The etch step (*Si)(*SiH)SiF2 → the surface without it + SiF2(g) (SiF2 leaving; once the site has reacted with 1 HF) on Si(110):H (1 H per top Si) (1.25 nm² surface cell) was studied in r2SCAN+rVV10 (remark: its k-points omit Γ, so the gap may be too wide), where its E_LUMO of the reacted slab (E_vac = 0, any gas product removed) equals -3.47 eV.